DFT results

r²SCAN run on Ir8Zn4GaSi3 (P1, #1) finished: net magnetic moment = 0.0 μB/atom
r2SCAN+rVV10 run on fluorite CdF2 (Fm-3m, #225) finished: net magnetic moment = 0.0 μB/atom